First-principles data

Q: What does MACE-MPA-0+D3(BJ) (machine-learned potential) give for CdZn4Se4Te [Imm2, #44] (at 1.5 GPa) (remark: without LO-TO splitting)?
A: The top zone-centre optical mode is 238 cm^-1.

Task: estimate the DFT (r2SCAN) result for the strontium hafnium niobium oxide SrHfNb2O8 [P-3m1, #164].
Answer: wavenumber of the lowest-lying optical phonon at the Brillouin zone centre (negative if imaginary) -62.89 cm^-1, mean high-frequency relative permittivity 3.413, zero-frequency electronic refractive index (directional average) 1.848 and birefringence (n_e − n_o) -0.038

Q: What does DFT (r2SCAN) give for the Ca-Zn-Al compound CaZnAl [C2/m, #12]?
A: The computed electronic band gap is 0.00 eV.

Task: estimate the B3LYP result for Li2CuP [F-43m].
Answer: computed electronic band gap 2.43 eV